First-principles data

DFT-r2SCAN run on BaCaAsF, slab model of the (101) surface, about 8 Å thick (on the ordered crystal's own axes), with Zn for the outermost Ca finished: valence band maximum below the vacuum level = 4.2 eV
DD-r2SCANH run on Cs₅AuAsP (R3m, rhombohedral) finished: calculated bandgap = 1.6 eV
BEEF-vdW run on YSc₂Pt₉ (P4/mmm, tetragonal), W(Sc) center, 1 in 4 finished: density of electronic states g(E) within roughly 0.4 eV on either side of the Fermi level = 0.507 states/eV per atom
DFT-HSE06 run on Cd₂HgS₃ (100) (Cmc2₁, orthorhombic), 12.4 Å film finished: valence band maximum below the vacuum level = 6.4 eV
DFT-HSE06 run on InGa2Al3P6 (C2), (100) surface, 5.9 Å film finished: calculated bandgap = 1.2 eV
DFT-r2SCAN run on Ba2Au6Tl3In3 (Pm) finished: B_0 = 57 GPa
SevenNet-l3i5 (machine-learned potential) run on VPd₆Cu₂ (C2/m, monoclinic) finished: formation enthalpy = -0.1 eV per atom
DFT-HSE06 run on Y3Pd2Ga (P4/mmm) finished: B_0 = 82 GPa
LMBJ run on Rb₂HgSnTe₄ (I-42m, tetragonal), Cs(Rb) center, 1 in 8 finished: calculated widest band gap in the vicinity of the Fermi level = 0.992 eV, calculated HOMO-LUMO gap = 0.992 eV
DFT-r2SCAN run on IrRh₂In₄ (10-11) (R-3m, rhombohedral), 7.7 Å film finished: surface formation energy = 1.4 J m-2
PET-OMat-S (machine-learned potential) run on Mg₂PdAu₆ (C2/m, monoclinic) (remark: without LO-TO splitting) finished: highest optical phonon frequency at Γ = 252 1/cm
DFT-HSE06 run on chalcopyrite ZnSnP₂, Co(Zn) center, 12.5% Co finished: calculated widest band gap in the vicinity of the Fermi level = 1.344 eV, calculated HOMO-LUMO gap = 1.344 eV, net magnetic moment of the simulation cell (spin only) = 2.998 Bohr magnetons, highest spin moment of any atom = 2.365 Bohr magnetons [experiment: undoped ZnSnP2 (I-42d): band gap = 1.66 eV]
DFT (LDA) run on Cu₂HgGeSSe₃ (010) (Cm, monoclinic), 12.1 Å film finished: CBM depth below vacuum = 5.1 eV
DFT-r2SCAN run on Hf₄NbCN₄ (R3m, rhombohedral) finished: density of electronic states g(E) within roughly 0.4 eV on either side of the Fermi level = 0.315 states/eV per atom
DFT-PBEsol run on CaPd₂Ga₃ (P6/mmm, hexagonal), Caᵢ⁰ center, 36-atom cell, from the pure elements finished: formation energy = 1.4 eV
DFT-PBEsol run on CaMg₅La₂ (I4/mmm, tetragonal) (remark: without LO-TO splitting) finished: highest optical phonon frequency at Γ = 223 1/cm
r2SCAN+rVV10 run on WSnS₄ (Cm, monoclinic) finished: a = 12.14 Å, lattice parameter b = 3.360 Å, unit-cell edge length c = 6.259 Å
r2SCAN+SOC run on BaZnInGa₂ (Imm2, orthorhombic) finished: volume per atom = 24 A^3/atom
DFT-HSE06 run on CoNi2Zn (R-3m), (10-10) surface, 5.8 Å film (remark: doubtful: it includes the strain energy of another functional's geometry) finished: surface formation energy = 1.2 J m-2
DFT-r2SCAN run on In3Ga2As5 (C2), (100) surface, 4.7 Å film finished: mean NN distance = 2.539 Å, film thickness measured between the outermost atomic centers = 3.529 Å, minimum interatomic distance = 2.367 Å
DFT-PBEsol run on Sc6ZnTe2 (P-62m) finished: B_0 = 77 GPa
HISS run on Sr2Ir, (110) film, about 8 Å thick finished: workfunction = 2.8 eV
DFT-HSE06 run on Sr4Ca2SnGeTe8 (C2/m) finished: mass density = 4.960 g/cm³, mean NN distance = 3.196 Å, a = 15.94 Å, lattice parameter b = 9.183 Å, unit-cell edge length c = 9.207 Å, lattice parameter β (conventional cell) = 125.3 °
r2SCAN+D3(BJ)-ATM run on 6H hexagonal perovskite Ba₃SrTa₂O₉, N(O) center (5-fold site), 1 in 18 finished: net magnetic moment of the simulation cell (spin only) = 1 Bohr magnetons, highest spin moment of any atom = 0.712 Bohr magnetons
DFT-HSE06 run on Na4C4P3N (Fmm2) finished: formation enthalpy = 0.4 eV per atom
optB86b-vdW run on HfGeO₄ (100) (I4₁/amd, tetragonal), 10.0 Å film finished: valence band maximum below the vacuum level = 7.4 eV
OFR2 run on TiNiGe (P4/nmm, tetragonal) finished: density of electronic states g(E) within roughly 0.4 eV on either side of the Fermi level = 0.567 states/eV per atom
DFT-r2SCAN run on BaTaSe₃ (P6₃/mmc, hexagonal), Sr(Ba) center, 1 in 6 finished: a = 7.266 Å, unit-cell edge length c = 5.857 Å, ⟨d⟩ from the doped site to its 12 NNs = 3.583 Å, lattice volume change on a per-atom basis = 0.340 %
BEEF-vdW run on Fe₃As (0001) (P6₃/mmc, hexagonal), 6.3 Å film finished: density of electronic states g(E) within roughly 0.2 eV on either side of the Fermi level = 0.980 states/eV per atom, DOS spin polarization near E_F = -20.30 %, highest spin moment of any atom = 2.641 Bohr magnetons
DFT-HSE06 run on CaGeN (P4/nmm), neutral Ca vacancy, 24-atom cell, from the pure elements (remark: doubtful: it includes the strain energy of another functional's geometry) finished: formation energy = 3.9 eV
DFT-HSE06 run on PbSn₂S₂Se (100) (Cmc2₁, orthorhombic), 11.3 Å film finished: valence band maximum below the vacuum level = 4.7 eV
r2SCAN+rVV10 run on Ba₃SrRh₄Co₄Sn₈ (I4mm, tetragonal) finished: calculated bandgap = 0.0 eV